First-principles data

Q: What does r2SCAN shifted to the HSE06 gap give for FrLa2F7 (Cmmm)?
A: The index of refraction for a-polarized light (589 nm) is 1.51, the index of refraction for b-polarized light (589 nm) is 1.51 and the nc(589 nm) is 1.50.

Task: estimate the r2SCAN meta-GGA result for Ga3Ni2Sc3 (P-62m).
Answer: heat of formation -0.6 eV/atom

Task: estimate the r2SCAN+rVV10 result for C12H8N4O9 (P-1).
Answer: heat of formation -0.3 eV/atom

Task: estimate the r2SCAN meta-GGA result for ScY3Se4 (Cmmm).
Answer: unscreened Drude plasma energy 5.82 eV, lowest volume plasmon energy Ep 2.70 eV, spectral width of the transmission window above the plasmon 0.00 eV, plasmonic FOM (−Re ε/Im ε) at 633 nm 2.2, solar absorptivity of the opaque material 31 % and visible transmittance T_vis at a film thickness of 10 nm 77 %